r2SCAN run on interstitial H near the SiO2/Si0.75Ge0.25(110) interface, with Si0.75Ge0.25 strained to match Si, site in a-SiO2 at 4.3 Å from interface no. 1, coordinated by 1 Si in the +1 state and by 1 Si in the -1 state (remark: one site in one model; shallow levels aren't counted; its rebonding leaves an atom further out short of a bond) finished: equilibrium trap charge state with the Fermi level at E_v of Si0.75Ge0.25 = 1 e, q (E_F at Si0.75Ge0.25 CBM) = -1 e